DFT results

HSE06 with spin-orbit coupling run on orthorhombic PZO finished: HSE06+SOC band gap = 3.57 eV, HSE06 spin-splitting energy ΔE at the VBM = 0.000 meV, linear spin-splitting coefficient at the valence band maximum (HSE06) = 0.00 eV Å, Rashba contribution to the spin texture at the valence band edge (HSE06) = 0.00 %, spin splitting at the bottom of the conduction band with the HSE06 hybrid functional = 0.000 meV, CBM k-linear spin-splitting strength (HSE06+SOC) = 0.00 eV Å
HSE06 with spin-orbit coupling run on InF (indium monofluoride) in Pbcm finished: HSE06+SOC band gap = 0.92 eV, HSE06 spin-splitting energy ΔE at the VBM = 0.000 meV, linear spin-splitting coefficient at the valence band maximum (HSE06) = 0.00 eV Å, Rashba contribution to the spin texture at the valence band edge (HSE06) = 0.00 %, spin splitting at the bottom of the conduction band with the HSE06 hybrid functional = 0.000 meV, CBM k-linear spin-splitting strength (HSE06+SOC) = 0.00 eV Å
HSE06 with spin-orbit coupling run on Mg2CdSe3 in Cc finished: HSE06+SOC band gap = 2.76 eV, HSE06 valence-band split-off energy = 0.410 eV, HSE06 spin-splitting energy ΔE at the VBM = 0.000 meV, linear spin-splitting coefficient at the valence band maximum (HSE06) = 0.04 eV Å, Rashba contribution to the spin texture at the valence band edge (HSE06) = 0.00 %, spin splitting at the bottom of the conduction band with the HSE06 hybrid functional = 0.000 meV